Formula, Space group, Case, Method, IP [eV], measured
Zn3CoSe4, Pmc21, (010) surface, r2SCAN, 5.80, -
AuHf2(PO4)3, No. 5, (100)-oriented surface, r2SCAN, 7.48, -
Sr3GaN3, No. 176, (0001)-oriented surface, r²SCAN+rVV10, 3.59, -
CaSn(PO4)2, No. 12, (101)-oriented surface, r2SCAN, 7.61, -
PbB2O4, P21/c, (010) surface, r2SCAN, 6.36, -
Cs3SbSe3, No. 198, (100)-oriented surface, r²SCAN+rVV10, 3.84, -
GeMoO4, No. 13, (110)-oriented surface, r²SCAN+U, 6.87, -
Cu2GaBTe4, I-42m, (102) surface, r²SCAN+rVV10, 4.76, -
CuGa3O5, No. 187, (11-20)-oriented surface, r²SCAN+U+rVV10, 5.41, -
tellurium monoiodide, No. 164, (0001)-oriented surface, r²SCAN+D4, 5.98, -
Ba2AgO3, No. 71, (110)-oriented surface, r²SCAN+rVV10, 3.90, -
YAl(BO3)2, No. 148, (10-14)-oriented surface, r2SCAN, 6.80, -
BeSiAs2, P21, (001) surface, r2SCAN, 5.29, -
CdS2, No. 61, (001)-oriented surface, r²SCAN+rVV10, 5.28, -
potassium metaantimonate, No. 148, (0001)-oriented surface, r²SCAN+rVV10, 4.18, -
CaSnTe2, No. 141, (100)-oriented surface, r²SCAN+rVV10, 4.43, -
CuGaAlO2(PO4), No. 9, (010)-oriented surface, r2SCAN, 5.57, -
Y4O4NI, No. 164, (0001)-oriented surface, r²SCAN+rVV10, 5.43, -
Cu2B2O5, No. 2, (01-1)-oriented surface, r²SCAN+U+rVV10, 7.05, -
MgGeP2, I-42d, (110) surface, r²SCAN+rVV10, 5.68, -
KLiC2, Pmmn, (001) surface, r2SCAN, 3.29, -
beryllium polonide, No. 186, (11-20)-oriented surface, r2SCAN, 4.96, -
magnesium hexafluorosilicate, No. 225, (100)-oriented surface, r2SCAN, 9.97, -
MgAlSbTe, No. 31, (010)-oriented surface, r²SCAN+rVV10, 4.99, -
AlTaO3, Cm, (010) surface, r2SCAN, 4.31, -
CuHgSiPS2, No. 20, (010)-oriented surface, r2SCAN, 5.37, -
KAl11O16F2, No. 166, (0001)-oriented surface, r2SCAN, 6.92, -
Na2Ba4(O2)5, No. 12, (20-3)-oriented surface, r2SCAN, 4.30, -
Cd6Si2As5Cl5, C2, (001) surface, r²SCAN+rVV10, 6.70, -
ZnBe4Se5, No. 82, (120)-oriented surface, r²SCAN+rVV10, 6.20, -
CsAlTiO4, No. 33, (100)-oriented surface, r2SCAN, 5.64, -
aluminum antimonide, No. 216, (110)-oriented surface, r²SCAN+rVV10, 5.09, "ionisation energy 5.22 eV (single crystal, (110) face, 2e+17 carriers per cm³, 300 K, p-type, photoemission threshold)"